DFT results

TiMoS4 (titanium molybdenum sulfide) (space group No. 187), neutral Mo-on-Ti antisite, supercell size: 24 atoms, reference: pure elements | PET-OMAD-S (machine-learned potential) (remark: doubtful: it includes the strain energy of another functional's geometry) | defect formation enthalpy ΔHf 1.20 eV
BiCa4OP (space group No. 107), neutral P vacancy defect, supercell size: 35 atoms, reference: pure elements | MACE-MPA-0+D3(BJ) (machine-learned potential) | defect formation enthalpy ΔHf 4.09 eV
PbSSnTe (space group No. 160), neutral Te vacancy defect, supercell size: 28 atoms, reference: pure elements | DFT-PBE | defect formation enthalpy ΔHf 1.98 eV
MnCoNi6 intermetallic (space group No. 123), neutral Ni vacancy defect (next to 4 Mn and 8 Ni), supercell size: 32 atoms, reference: pure elements | DFT-PBEsol | defect formation enthalpy ΔHf 1.78 eV
Al4AsP3 (space group No. 8), neutral As vacancy defect, supercell size: 32 atoms, reference: pure elements | DFT (LDA) (remark: doubtful: it includes the strain energy of another functional's geometry) | defect formation enthalpy ΔHf 4.06 eV
Ba3TiMoO8 (barium titanium molybdenum oxide) (space group No. 160), neutral Ba vacancy defect (10-fold site), supercell size: 26 atoms, reference: pure elements | revPBE (remark: doubtful: it includes the strain energy of another functional's geometry) | defect formation enthalpy ΔHf 8.04 eV
cubic tungsten trioxide, neutral H in an interstitial position, supercell of 32 atoms, under oxygen-rich conditions | DFT-PBE | defect formation enthalpy ΔHf 2.48 eV
cubic Laves phase Ir2Sc, neutral Sc vacancy defect, supercell of 24 atoms, under iridium-rich conditions | DFT-PBE (remark: doubtful: it includes the strain energy of another functional's geometry) | defect formation enthalpy ΔHf 2.06 eV
PdZnAl4 intermetallic (space group No. 166), neutral Zn-on-Pd antisite, supercell size: 24 atoms, reference: pure elements | DFT-PBEsol | defect formation enthalpy ΔHf 2.09 eV
GeSiW (space group No. 8), neutral W vacancy defect (next to 8 Ge and 2 Si), supercell size: 36 atoms, reference: pure elements | DFT-r2SCAN | defect formation enthalpy ΔHf 1.79 eV
InGa2AlP4 (space group Cm), neutral In-on-Al antisite, 32-atom cell, from the pure elements | DFT-PBEsol | defect formation enthalpy ΔHf 0.91 eV
beta-germanium nitride (space group No. 176), neutral Ge vacancy defect, supercell of 28 atoms, under nitrogen-rich conditions | WC (remark: doubtful: it includes the strain energy of another functional's geometry) | defect formation enthalpy ΔHf 8.13 eV
GaAlO3 (space group R3), neutral O interstitial, 40-atom cell, from the pure elements | DFT (LDA) (remark: doubtful: it includes the strain energy of another functional's geometry) | defect formation enthalpy ΔHf 1.66 eV
Ga5AlP2As4 (space group Pm), neutral Al-on-P antisite (next to 1 Al and 3 Ga), 24-atom cell, from the pure elements | DFT (LDA) (remark: doubtful: it includes the strain energy of another functional's geometry) | defect formation enthalpy ΔHf 2.67 eV
CuAu-ordered AsGa2P (space group No. 115), neutral O in an interstitial position, supercell size: 32 atoms, reference: pure elements | MACE-MPA-0 (machine-learned potential) | defect formation enthalpy ΔHf -1.53 eV
MoTaTe4 (molybdenum tantalum telluride) (space group No. 187), neutral Te vacancy defect (next to 3 Mo), supercell size: 24 atoms, reference: pure elements | DFT-PBE (remark: doubtful: it includes the strain energy of another functional's geometry) | defect formation enthalpy ΔHf 2.78 eV